{"compound": "MgZrGa6", "space_group": "P4/mmm", "system": "neutral Mg vacancy, 32-atom cell", "method": "HSE06", "DOS near E_F (about ±0.4 eV) [states/eV per atom]": 0.316}